DFT results

crystal	symmetry	case	method	remark	result
ferroelectric lithium metaniobate	R3c, #161	substitutional Mn on the Nb site, with the pure elements as reservoirs	DFT-HSE06	a hybrid suits this metal reservoir poorly; not checked against measurements	defect formation energy ΔHD,q (q = -2, EF = EV) 10.49 eV; defect formation energy ΔHD,q (q = -3, EF = EV) 13.84 eV
BiSbTe3	P2/m, #10	Ni in an interstitial position, an ordered alloy, in the growth that favours it most, with chemical potentials relative to the elements of -0.5 eV for Ni	r²SCAN+rVV10 with HSE06 band edges	an unsure finite-size correction; a lower state may be missing; the defect may not keep this charge in a larger cell; not checked against measurements	defect formation energy ΔHD,q (q = +4, EF = EV) 1.69 eV; defect formation energy ΔHD,q (q = +3, EF = EV) 1.40 eV
Ga7AlAs8	F-43m, #216	substitutional Mg on the Ga site, an ordered alloy, on the 24g site with 4 As neighbours at a mean 2.46 Å, in the growth that favours it most, with chemical potentials relative to the elements of -1.28 eV for Mg and -0.85 eV for Ga	r²SCAN with HSE06 band edges	not checked against measurements	defect formation energy ΔHD,q (q = -1, EF = EV) 1.13 eV; E_form (EF at midgap) 0.39 eV
MgZn3Se4	P-43m, #215	substitutional Sb on the Mg site, an ordered alloy, in the growth that favours it most, with chemical potentials relative to the elements of 0 eV for Sb and -2.46 eV for Mg	r²SCAN with HSE06 band edges	an unsure finite-size correction; not checked against measurements	defect formation energy ΔHD,q (q = +3, EF = EV) -0.56 eV
rhombohedral perovskite lanthanum aluminium oxide	-	substitutional Pd on the La site, in the growth that favours it most, with chemical potentials relative to the elements of -0.08 eV for Pd and -8.13 eV for La	r²SCAN with HSE06 band edges	not checked against measurements	defect formation energy ΔHD,q (q = +1, EF = EV) 1.65 eV; defect formation energy ΔHD,q (q = 0, EF = EV) 2.67 eV; defect formation energy ΔHD,q (q = -1, EF = EV) 4.56 eV; defect formation energy ΔHD,q (q = -2, EF = EV) 7.13 eV; defect formation energy ΔHD,q (q = -3, EF = EV) 11.04 eV; E_form (EF at midgap) 1.81 eV
InAlP2	P-4m2, #115	Fe in an interstitial position, in the growth that favours it most, with chemical potentials relative to the elements of -0.14 eV for Fe	r²SCAN with HSE06 band edges	a lower state may be missing; an unsure finite-size correction; not checked against measurements	defect formation energy ΔHD,q (q = +3, EF = EV) 0.34 eV
BN	F-43m	Li on B's site, in the growth that favours it most, with chemical potentials relative to the elements of -0.7 eV for Li and -1.6 eV for B	r²SCAN with HSE06 band edges	the defect may not keep this charge in a larger cell; not checked against measurements	defect formation energy ΔHD,q (q = +2, EF = EV) 5.83 eV
alpha-As2Te3	C2/m	Bi on Te's site, on the 4i site with 3 As neighbours at a mean 2.80 Å, in the growth that favours it most, with chemical potentials relative to the elements of -0.66 eV for Bi and -0.01 eV for Te	r²SCAN+rVV10 with HSE06 band edges	not checked against measurements	defect formation energy ΔHD,q (q = +3, EF = EV) 1.22 eV; defect formation energy ΔHD,q (q = -1, EF = EV) 1.36 eV
Al2SbAs	P-4m2, #115	substitutional Pb on the Al site, an ordered alloy, in the growth that favours it most, with chemical potentials relative to the elements of -0.07 eV for Pb and -0.48 eV for Al	r²SCAN+rVV10 with HSE06 band edges	not checked against measurements	defect formation energy ΔHD,q (q = +1, EF = EV) 0.36 eV; defect formation energy ΔHD,q (q = 0, EF = EV) 1.37 eV; defect formation energy ΔHD,q (q = -1, EF = EV) 2.72 eV; E_form (EF at midgap) 1.02 eV
orthorhombic diantimony trisulfide	-	substitutional Nb on the Sb site, on the 4c site with 5 S neighbours at a mean 2.70 Å, in the growth that favours it most, with chemical potentials relative to the elements of -2.69 eV for Nb and 0 eV for Sb	r²SCAN+rVV10 with HSE06 band edges	not checked against measurements	defect formation energy ΔHD,q (q = +2, EF = EV) -0.75 eV; defect formation energy ΔHD,q (q = +1, EF = EV) 0.35 eV; defect formation energy ΔHD,q (q = 0, EF = EV) 1.68 eV; defect formation energy ΔHD,q (q = -1, EF = EV) 3.12 eV; defect formation energy ΔHD,q (q = -2, EF = EV) 4.55 eV; defect formation energy ΔHD,q (q = -3, EF = EV) 6.20 eV
B3 aluminum monophosphide	-	substitutional Au on the Al site, in the growth that favours it most, with chemical potentials relative to the elements of -0.12 eV for Au and -1.29 eV for Al	r²SCAN with HSE06 band edges	not checked against measurements	defect formation energy ΔHD,q (q = 0, EF = EV) 2.03 eV; defect formation energy ΔHD,q (q = -1, EF = EV) 3.16 eV; defect formation energy ΔHD,q (q = -2, EF = EV) 4.89 eV; E_form (EF at midgap) 2.02 eV
InAl3As4	P-43m, #215	substitutional Na on the In site, an ordered alloy, in the growth that favours it most, with chemical potentials relative to the elements of -0.92 eV for Na and -0.66 eV for In	r²SCAN with HSE06 band edges + a polaron self-interaction correction	not converged with the cell's size; not checked against measurements	defect formation energy ΔHD,q (q = -1, EF = EV) 3.16 eV